[vdW-DF3-opt1] Ba2CuAu in P6_3/mmc, [1-100] axis strained uniaxially by +1.5%: D(E) averaged from about 0.2 eV below to about 0.2 eV above EF = 0.660 states/eV per atom, E_strain = 0.803 meV/atom, uniaxial stress σ (positive in tension) = 0.546 GPa
[r2SCAN+SOC] InGa3P3Sb in R3m: D(E) averaged from about 0.2 eV below to about 0.2 eV above EF = 0.109 states/eV per atom
[HSE06] HfRu2Ti in P4/mmm: D(E) averaged from about 0.2 eV below to about 0.2 eV above EF = 0.155 states/eV per atom
[LDA] Ag3Cu2In in P-6m2: D(E) averaged from about 0.2 eV below to about 0.2 eV above EF = 0.231 states/eV per atom
[PBEsol] Lu3GeS2 in P-3m1: D(E) averaged from about 0.2 eV below to about 0.2 eV above EF = 0.326 states/eV per atom, arithmetic mean of the Voigt and Reuss shear moduli = 54.53 GPa, isotropic Young's modulus in the Voigt–Reuss–Hill (VRH) scheme = 135.2 GPa, second-order elastic constant C11 = 150.1 GPa, second-order elastic constant C12 = 44.17 GPa, second-order elastic constant C13 = 62.93 GPa
[HSE06] Hf3Si2 in P4/mbm, +1% biaxial strain in the (001) plane, other dimensions held: D(E) averaged from about 0.2 eV below to about 0.2 eV above EF = 0.489 states/eV per atom, E_strain = 4.303 meV/atom, mean in-plane stress σ∥ (positive = tensile) = 3.695 GPa
[PBEsol] Ta2AgAl5 in P4/mmm: D(E) averaged from about 0.2 eV below to about 0.2 eV above EF = 0.576 states/eV per atom, arithmetic mean of the Voigt and Reuss shear moduli = 74.78 GPa, isotropic Young's modulus in the Voigt–Reuss–Hill (VRH) scheme = 189.8 GPa, second-order elastic constant C11 = 202.2 GPa, second-order elastic constant C12 = 131.6 GPa, second-order elastic constant C13 = 86.18 GPa
[optB88-vdW] ScMnAsO in P4/nmm, +1% biaxial strain in the (001) plane: D(E) averaged from about 0.2 eV below to about 0.2 eV above EF = 0.388 states/eV per atom, degree of spin polarisation around EF = -43.50 %, highest spin moment of any atom = 1.762 Bohr magnetons, E_strain = 2.026 meV/atom, mean in-plane stress σ∥ (positive = tensile) = 1.952 GPa
[PBEsol] Mo4Pt3Cu in Cmm2, in the unit cell of Mo4Pt3Ag: D(E) averaged from about 0.2 eV below to about 0.2 eV above EF = 0.666 states/eV per atom
[WC] YLaAl4 in F-43m, on the lattice of YScAl4: D(E) averaged from about 0.2 eV below to about 0.2 eV above EF = 0.648 states/eV per atom
[HSE06] CaZnGa2Al in I-4m2, -1.5% isotropic strain within the (001) plane: D(E) averaged from about 0.2 eV below to about 0.2 eV above EF = 0.165 states/eV per atom, E_strain = 4.201 meV/atom, mean in-plane stress σ∥ (positive = tensile) = -2.400 GPa
[LDA (VWN)] MgY2Rh2 in Immm, at 1.5 GPa: D(E) averaged from about 0.2 eV below to about 0.2 eV above EF = 0.529 states/eV per atom
[v2-sregTM] Ti2MoRu in Fm-3m: D(E) averaged from about 0.2 eV below to about 0.2 eV above EF = 0.984 states/eV per atom, average vF = 4.652 10⁵ m/s
[TM] MoB2 in Pmmn: D(E) averaged from about 0.2 eV below to about 0.2 eV above EF = 0.195 states/eV per atom
[SCAN+rVV10] InAlSe2 in P-1, on the lattice of InAlS2: D(E) averaged from about 0.2 eV below to about 0.2 eV above EF = 0.036 states/eV per atom
[r2SCAN-L] MgPt2Si2 in C2/m: D(E) averaged from about 0.2 eV below to about 0.2 eV above EF = 0.272 states/eV per atom
[PBEsol] Hf3MoC4 in Cmmm: D(E) averaged from about 0.2 eV below to about 0.2 eV above EF = 0.365 states/eV per atom, arithmetic mean of the Voigt and Reuss shear moduli = 202.0 GPa, isotropic Young's modulus in the Voigt–Reuss–Hill (VRH) scheme = 487.0 GPa, ν (Hill average) = 0.205, polycrystalline longitudinal sound velocity = 6.693 km/s, shear sound speed (polycrystalline) = 4.075 km/s
[MS1] Pb5Ge2Si3 in R3m, in the unit cell of Sn5Ge2Si3 (remark: doubtful): D(E) averaged from about 0.2 eV below to about 0.2 eV above EF = 0.266 states/eV per atom
[r²SCAN] TaNbW3 in I4mm: D(E) averaged from about 0.2 eV below to about 0.2 eV above EF = 0.489 states/eV per atom, ħω_p (directional average) = 6.938 eV, basal-plane Drude plasma energy ħω_p = 7.314 eV, Drude plasma energy ħω_p along the c axis = 6.117 eV, ρ × λ (directional average) = 8.895 10⁻¹⁶ Ω m², in-plane ρ0 × λ (⊥ c) = 7.942 10⁻¹⁶ Ω m²
[r²SCAN] LuO2 in P-1, on the lattice of YO2: D(E) averaged from about 0.2 eV below to about 0.2 eV above EF = 0.444 states/eV per atom
[SG4] Rh4Ni in I4/m, at 5 GPa: D(E) averaged from about 0.2 eV below to about 0.2 eV above EF = 1.448 states/eV per atom
[MGGAC] Nb in Fddd: D(E) averaged from about 0.2 eV below to about 0.2 eV above EF = 1.038 states/eV per atom, average vF = 5.849 10⁵ m/s
[optB88-vdW] IrCuAl3 in I4mm: D(E) averaged from about 0.2 eV below to about 0.2 eV above EF = 0.371 states/eV per atom
[PBEsol] ZnNi2Cu3 in P6/mmm, on the lattice of MgNi2Cu3: D(E) averaged from about 0.2 eV below to about 0.2 eV above EF = 0.521 states/eV per atom, highest spin moment of any atom = 0.000 Bohr magnetons